AlMnTe (#216), on the lattice of MnRhTe / DFT-HSE06 / density of states within about 0.2 eV of the Fermi level 0.514 states/eV per atom / spin polarisation near the Fermi level -47.57 % / largest spin moment on one atom 4.166 μB